Simulation summary

Within PBEsol, Be2 Hg2 Mg1 S6 Zn1 in Cm is found to have a static εr of 11.
Ga3 Ge2 O14 Sb1 Sr3 in P321 was studied in GW (G₀W₀@r2SCAN), where its calculated VBM–CBM gap equals 5.6 eV.
C1 N1 Ta2 V2 in Pm was studied in PET-OMAD-S (machine-learned potential) (remark: without LO-TO splitting), where its highest Γ-point phonon frequency equals 714 cm^-1.
NiAs-type titanium arsenide was studied in PBEsol, where its basal-plane ρλ equals 17.25 10⁻¹⁶ Ω m² and its ρ × λ parallel to the c axis equals 8.920 10⁻¹⁶ Ω m².
Within PBEsol, As1 Br3 Sr3 in Pm-3m is found to have an elastic modulus C44 of 13.33 GPa, a Voigt-Reuss-Hill Poisson ratio ν_VRH of 0.244, a polycrystalline P-wave velocity of 3.831 km s⁻¹, a transverse sound velocity vt of the polycrystalline aggregate of 2.230 km s⁻¹ and a θD from elastic constants of 227.8 K.
Within HSE06, SrAu5 in P6/mmm (remark: without LO-TO splitting) is found to have a highest Γ-point phonon frequency of 170 cm^-1.
Within vdW-DF2, Al1 C2 K1 O6 in R-3 (remark: doubtful) is found to have a mh* (harmonic average over directions) of 4.535 m0.
Ge1 Mg1 O8 P2 in C2/m was studied in PBEsol, where its calculated VBM–CBM gap equals 3.4 eV.
Within LDA, Ca1 S2 Sn1 in P4/mmm is found to have a lowest zone-center optical phonon frequency (negative if imaginary) of 80.26 cm^-1.
Within r2SCAN+SOC, RbCO3 in R-3c (-3.6% biaxial strain in the (11-20) plane, other dimensions held) (remark: doubtful: the average over energy may be far from the value at the Fermi level itself, and can even change the other way) is found to have an electronic density of states near the Fermi level (within about 0.2 eV) of 1.092 states/eV per atom.
In experiments on unstrained Mg (P63/mmc), the resistivity is 4.45 μΩ cm (99% purity). Within PBEsol, hcp magnesium metal (-2.4% [11-20] uniaxial strain) is found to have an intrinsic resistivity at 300 K of 4 μΩ-cm.
Cd1 Cl6 Cs2 Ge1 in Fm-3m was studied in r²SCAN, where its CBM effective mass equals 0.32 m0.